Compound	Symmetry	Theory	Calculated VBM–CBM gap [eV]
Hf2ZrS6	C2/m	HSE06@PBE	1.67